First-principles data

Formula	Symmetry	Case	Functional	Remark	Result	expt.
ScInAlN3	P3m1	-	DFT (PBE)	-	computed min. direct gap 2.234 eV	-
V2W2S7Se	Pm	-	PBE+D3(BJ)	-	formation energy per atom -0.92 eV/atom	-
YInB2N4	Cm	-	PET-OMAD-S+D3(BJ) (machine-learned potential)	-	atomic volume 11.8 Å³ per atom	-
NbW2MoS8	P-6m2	As substituting for S (site 1 of 4), 1 in 24	PBE+D3(BJ)	-	unit cell dimension a 3.195 Å; length of lattice vector c 23.95 Å; doped-site bond distance d_avg, averaged over the 3 nearest neighbours 2.552 Å; ΔV/V (per-atom volumes) 0.046 %	-
SiO2	P213	neutral O vacancy (site 2 of 2), 24-atom cell, Si-rich	MACE-MPA-0 (machine-learned potential)	-	E_form 1.44 eV	-
Cs2ClBr	P4/mmm	tellurium replacing bromine (TeBr), biaxial ε_∥ = +1.2% on (001), doping level 1/8	PBE+D3(BJ)	doubtful: it includes the strain energy of another functional's geometry	ΔE_sub 3.47 eV	-
Cs2SnI6	Fm-3m	(111) surface, 13.3 Å film	DFT (r2SCAN)	-	mean nearest-neighbour (NN) spacing 3.149 Å; slab thickness between the outermost nuclei 10.16 Å; smallest interatomic separation 2.875 Å	-
α-elemental tantalum	-	-	DFT (PBEsol)	-	unit cell dimension a 3.283 Å; volumetric mass density 16.98 g/cc; mean nearest-neighbour (NN) spacing 2.843 Å; smallest interatomic separation 2.843 Å	a = 3.303 Å (body-centered cubic, 293 K), density = 16.6 g/cm³ (bulk)